First-principles data

r2SCAN meta-GGA predicts that interstitial Au in alpha-Al2O3 (space group R-3c) has a d_min(Au–Al), q = -1 of 2.23 Å.